In2GaAlSe6 (R3)
functional: PET-OMat-S (machine-learned potential)
formation enthalpy: -0.51 eV atom⁻¹

InGa3Sb4 (P-43m, cubic), Sn substituting for Ga, 1 in 12
functional: SCAN
remark: doubtful: it includes the strain energy of another functional's geometry
substitution energy E_sub: 0.82 eV

(11-20) K2Ba3Sr3 surface (R3m, rhombohedral), 7.1 Å film
functional: DFT (PBE)
surface energy γ: 0.22 J/m2

Hf3ZnN (Cmcm, orthorhombic), neutral vacancy on the Hf sublattice (14-fold site), 30-atom cell
functional: r2SCAN meta-GGA
maximum atomic displacement in the host lattice: 0.147 Å